According to r2SCAN, Ho2O2S in P-3m1, trigonal (remark: without LO-TO splitting) has a highest Γ-point phonon frequency of 482 cm^-1.
At the r²SCAN+rVV10 level, CsNdZnTe3 in Cmcm, orthorhombic (temp. 300 K) shows a third- to second-order force ratio F3/F2 in percent at classical thermal displacements of 22, a four-phonon share of heat-carrying phonon scattering in per cent of 11 and a percent of lattice heat conduction due to interband phonon tunneling of 10.
According to r²SCAN+rVV10, Rb2AgNbS4 in Fddd has a phonon free energy Fph(50 K) of 30 meV/atom, a phonon free energy Fph(100 K) of 23 meV/atom, a phonon free energy Fph(200 K) of -2 meV/atom, a phonon free energy Fph(298 K) of -37 meV/atom, a phonon free energy Fph(600 K) of -189 meV/atom and a phonon free energy Fph(1000 K) of -449 meV/atom.
According to HSE06 + SOC, electrons in rutile-type CaCl2 has a maximum PF/τ at 300 K of 6.6 ×10¹⁰ W/(m K² s), a maximum PF/τ at 600 K of 24 ×10¹⁰ W/(m K² s) and a maximum PF/τ at 900 K of 50 ×10¹⁰ W/(m K² s).
According to r²SCAN+rVV10 and r²SCAN, Cs6K3AlSb4 in P63/mmc, hexagonal has a wavenumber of the most intense infrared band of 297 cm^-1, an intensity of the strongest infrared line of 688 km/mol, a total infrared intensity of 1579 km/mol and a highest infrared-active longitudinal optical mode frequency of 305 cm^-1.
According to r2SCAN, GaSbO4 in I41md, tetragonal has a wavenumber of the most intense infrared band of 470 cm^-1, an intensity of the strongest infrared line of 1185 km/mol, a total infrared intensity of 4537 km/mol and a highest infrared-active longitudinal optical mode frequency of 779 cm^-1.
At the HSE06 + SOC level, holes in Ga3AlN4 in P-43m, cubic shows a Seebeck coefficient α for a doping density of 1e+18/cm³ at 600 K of 750 μV K⁻¹, a Seebeck coefficient α for a doping density of 1e+19/cm³ at 600 K of 552 μV K⁻¹, a Seebeck coefficient α for a doping density of 1e+20/cm³ at 600 K of 354 μV K⁻¹ and a Seebeck coefficient α for a doping density of 1e+21/cm³ at 600 K of 166 μV K⁻¹.
At the r²SCAN + SOC level, electrons in Zn2SnSiAs4 in I-4, tetragonal shows a Seebeck coefficient α for a doping density of 1e+18/cm³ at 600 K of -354 μV K⁻¹, a Seebeck coefficient α for a doping density of 1e+19/cm³ at 600 K of -213 μV K⁻¹ and a Seebeck coefficient α for a doping density of 1e+20/cm³ at 600 K of -128 μV K⁻¹.